Computed values

## Ge3 Nb3 Ta2 Ti1 in R3
hybrid DFT (HSE06) results
remark: doubtful: the cell and its end members may not have kept one structure
energy of mixing from TiNb5Ge3 and TiTa5Ge3 in the R3 structure: -2.055 meV/atom

## Ge3 Nb2 Ta3 Ti1 in R3
optB88-vdW results
remark: doubtful: it includes the strain energy of another functional's geometry
energy of mixing from TiNb5Ge3 and TiTa5Ge3 in the R3 structure: 2.562 meV/atom